Computed values

1. BaCuSi (P63/mmc): r2SCAN E_form -0.3 eV atom⁻¹